Calculated properties

TASK run on N on O's site near the interface of amorphous SiO2 on amorphous InGaZnO4 (model 2), 6.4 Å into the amorphous InGaZnO4 from interface 1 (remark: one site in one model; the glass itself may hold the carrier; includes a wider rearrangement of the stack; an unsure charge correction; the same calculation in HSE06 missed its lab check) finished: transition level above valence band of amorphous InGaZnO4 (+5/+4) = 0.02 eV